Calculated properties

| compound | symmetry | system | method | remark | result |
|---|---|---|---|---|---|
| SnHg5S6 | P2/m | - | DFT (r2SCAN) | - | volume 21 A^3/atom |
| Ta4AlSn | I422 | - | DFT (LDA) | - | volume 18 A^3/atom |
| Sr2Au6Pb | Fm-3m, No. 225 | - | MS1 | - | volume 24 A^3/atom |
| Sc2TaMn | Imm2, No. 44 | - | PET-OMat-S (machine-learned potential) | without LO-TO splitting | top zone-centre optical mode 271 cm-1 |
| TlNO2 | P3121 | +2.4% biaxial strain in the (0001) plane | hybrid DFT (HSE06) | - | out-of-plane strain normal to (0001) -1.867 % |
| Ir2CoNiAl4 | P4/mmm, No. 123 | - | WC | - | DOS within ~0.2 eV of EF 0.391 states/eV per atom |
| HfNbCGe | P-3m1 | +1.2% biaxial strain in the (11-20) plane | DFT-PBEsol | - | DOS within ~0.2 eV of EF 0.367 states/eV per atom; strain energy 3.980 meV/atom; average in-plane normal stress (+ tensile, − compressive) 3.791 GPa |
| Pt3ZnPbSb | P1, No. 1 | - | hybrid DFT (HSE06) | - | computed band gap 0.0 eV |
| Ca5Au4Ga | P4/mmm, No. 123 | - | DFT-PBEsol | - | volume 23 A^3/atom |
| barium lithium orthosilicate | I-42m, No. 121 | +1% biaxial strain in the (100) plane | r²SCAN+rVV10 | - | electron effective mass 0.52 m0 |
| MgCo6GaC2 | Fm-3m, No. 225 | -1.5% uniaxial strain along [111] | DFT-PBEsol | - | DOS within ~0.2 eV of EF 0.725 states/eV per atom; spin polarization near the Fermi level -27.64 %; largest local spin magnetic moment μ_spin 0.170 μ_B; strain energy 1.904 meV/atom; stress along the uniaxial loading direction (positive for tension) -3.938 GPa |
| Ag2ZnSnSTe3 | Cm | - | DFT-PBEsol | - | unit-cell edge length a 8.452 Å; unit-cell edge length b 8.670 Å; lattice parameter c 7.537 Å; volumetric mass density 5.896 g/cc; mean NN distance 2.516 Å; lattice parameter β (conventional cell) 123.8 degrees |
| Cs2FeBrF6 | I4/mmm, No. 139 | +2.4% uniaxial strain along [110], other dimensions held | rMS-RPBEl | - | largest local spin magnetic moment μ_spin 2.762 μ_B |
| Zn5Cu | P4/mmm, No. 123 | - | MACE-MPA-0 (machine-learned potential) | doubtful: the cell is unstable against strain in DFT | elastic modulus C44 15.66 GPa; Voigt-Reuss-Hill Poisson ratio ν_VRH 0.378; polycrystalline longitudinal elastic wave velocity vl 3.608 km/s; polycrystalline transverse sound velocity 1.596 km/s; θD from the mean sound velocity 221.5 K |
| tin ditelluride | I4/mcm, No. 140 | on the lattice of PbTe2 | DFT (LDA) | - | incompressibility 39 GPa |
| TaAu2 | Immm, No. 71 | - | optB88-vdW | - | DOS within ~0.2 eV of EF 0.443 states/eV per atom; mean magnitude of the group velocity on the Fermi surface 4.513 10⁵ m/s |